formula & symmetry & theory & remark & alloy formation enthalpy from the Pnma parent compounds PtGe and PtAl [meV/atom] \\
\hline
Al3Pt4Ge & Pm & DFT-PBEsol & doubtful: the cell and its end members may not have kept one structure & 4.841 \\